Simulation summary

formula	symmetry	system	functional	result
IrSn4	No. 12	neutral V(Sn) defect, 30 atoms per supercell	HSE06 hybrid DFT	average DOS within approximately ±0.4 eV of the Fermi level 0.336 states/eV per atom
ScS	No. 194	(11-20) slab, 7.2 Å thin film	DFT (PBEsol)	average DOS within approximately ±0.4 eV of the Fermi level 0.677 states/eV per atom
PbTe3	No. 129	-	r2SCAN meta-GGA	average DOS within approximately ±0.4 eV of the Fermi level 0.473 states/eV per atom
Ti6PtNiSi8	Pm	neutral Pt-on-Si antisite (site 4 of 8), 32-atom cell	OFR2	average DOS within approximately ±0.4 eV of the Fermi level 0.626 states/eV per atom
Sc6HfZr	No. 25	-	OFR2	average DOS within approximately ±0.4 eV of the Fermi level 1.496 states/eV per atom; E_mix (ref. Sc3Zr and Sc3Hf, both Pmmn) 0.468 meV/atom
Y4SbAsSe2	P2/m	-	HSE06 hybrid DFT	average DOS within approximately ±0.4 eV of the Fermi level 0.293 states/eV per atom
Zr5Ti3N4	No. 25	neutral Ti(Zr) defect (site 3 of 4), 36 atoms per supercell	HSE06 hybrid DFT	average DOS within approximately ±0.4 eV of the Fermi level 0.391 states/eV per atom
Hf4SeS	P-6m2	N substituting for S, 1 in 4	HSE12s	average DOS within approximately ±0.4 eV of the Fermi level 0.296 states/eV per atom